Simulation summary

amorphous Ga-Zn oxide (Ga:Zn = 2:1), O atom (bonded to 3 Ga and 1 Zn; 3.21 Å from the defect) at an O vacancy (charge 0; the missing O was bonded to 2 Ga and 2 Zn; nearest metals Ga at 1.4 Å, Ga at 1.6 Å, Zn at 2.1 Å, Zn at 2.6 Å and Ga at 3.4 Å) | DFT-r2SCAN (remark: not checked against measurements; a learned potential made the glass; with the core hole its sign may differ) | initial-state O 1s binding-energy shift (relative to its element's mean in the defect-free film) -0.18 eV | initial-state O 1s binding-energy shift (relative to the same atom without the defect) -0.25 eV
bare amorphous HfO2, etch step CH3F(g) → CH3 (on 1 O) + F (on 1 Hf) (CH3F breaking its C-F bond), 1.19 nm² cell | transition-state theory on HSE06-D3(BJ)//r2SCAN+rVV10 (remark: not checked against measurements; one patch of a glass that a learned potential made) | log10 of the rate of crossing the barrier in s⁻¹ (from the gas at 1 Torr, per free site, 250 °C) -1.6 | log10 of the rate of crossing the barrier in s⁻¹ (from the gas at 1 Torr, per free site, 600 °C) -0.1 | log10 of the rate constant of crossing the barrier in s⁻¹ (from the adsorbed state, 25 °C) -8.2 | log10 of the rate constant of crossing the barrier in s⁻¹ (from the adsorbed state, 250 °C) 0.5 | log10 of the rate constant of crossing the barrier in s⁻¹ (from the adsorbed state, 600 °C) 5.2
first transition state in the aqueous oxidation of the Si-H bond of Si(SiH3)3-H (a cluster model of silicon) by H2O2 with F⁻, 3 further explicit waters, etchant at 1 mol/L, its parts already together, multistep oxidation; at this point: Si-F forms | ωB97M-V/SMD//B3LYP-D4 | Si-H Wiberg bond order (bond to the leaving group) 0.91 | intrinsic atomic orbital charge on the central Si 0.22 e | intrinsic atomic orbital charge on the leaving H -0.14 e | Si-F Wiberg bond order (forming bond) 0.15
Pca2_1 ZrO2:(Ga,Sc) with 6.25% Ga and 6.25% Sc on the cation sublattice and 3.12% charge-compensating V_O on the O sublattice, no applied stress, one SQS realization with cell contents Zr28Ga2Sc2O62 | DFT-HSE06 (remark: not checked against measurements; the polar phase is strongly distorted; uncertain, as one strain is very soft) | Hill bulk modulus 187 GPa | Hill shear modulus 75 GPa